Computed values

## GeSi2 (space group P3m1), As on the Si site (next to 4 Si), 1 in 16
DFT (PBEsol) results
remark: doubtful: the moment doesn't fit the electron count, so bands are partly filled on this k-mesh
total spin magnetic moment of the cell: 0.555 μ_B
highest spin moment of any atom: 0.029 μ_B

## ferroelectric NaNO2, W on the Na site, 1 in 8
r2SCAN meta-GGA results
total spin magnetic moment of the cell: 1 μ_B
highest spin moment of any atom: 0.125 μ_B

## Zn2InAl3O8 (space group P1), neutral Al monovacancy (site 1 of 3), 28-atom cell
DFT (PBE) results
total spin magnetic moment of the cell: 3 μ_B
highest spin moment of any atom: 0.448 μ_B

## tetragonal WO3 (space group P4/ncc), N on the O site (next to 1 W), 8.33% N
r2SCAN meta-GGA results
total spin magnetic moment of the cell: 1 μ_B

## K2MnS2 (space group Ibam), Ba on the K site, 12.5% Ba
DFT (PBE) results
total spin magnetic moment of the cell: 19 μ_B
highest spin moment of any atom: 4.021 μ_B

## InGa2N3 (space group P3m1), Fe on the Ga site (site 2 of 2), 1 in 8
DFT (PBE) results
total spin magnetic moment of the cell: 5 μ_B
highest spin moment of any atom: 3.626 μ_B

## CsBe2BO3F2 (space group R32), neutral Cs interstitial, 36-atom cell
DFT (PBEsol) results
total spin magnetic moment of the cell: 1 μ_B
highest spin moment of any atom: 0.250 μ_B

## alpha-Si3N4 (space group P31c), neutral N monovacancy (site 2 of 4), 28-atom cell
DFT (PBEsol) results
total spin magnetic moment of the cell: 1 μ_B
highest spin moment of any atom: 0.048 μ_B

## ordered Sc0.5Al0.5N (space group R-3m), Hg on the Al site, 1 in 8
DFT (PBE) results
remark: doubtful
total spin magnetic moment of the cell: 0.373 μ_B
highest spin moment of any atom: 0.051 μ_B

## Tl3VS4 (space group I-43m), I on the S site, 1 in 16
DFT (PBE) results
total spin magnetic moment of the cell: 1 μ_B
highest spin moment of any atom: 0.894 μ_B

## In4P2AsSb (space group P1), Sn on the Sb site, 1 in 4
HSE06 hybrid DFT results
remark: doubtful
total spin magnetic moment of the cell: 0.005 μ_B
highest spin moment of any atom: 0.003 μ_B

## HfZr2TiO8 (space group I-4), neutral Cu interstitial, 24-atom cell
DFT (PBE) results
total spin magnetic moment of the cell: 1 μ_B
highest spin moment of any atom: 0.317 μ_B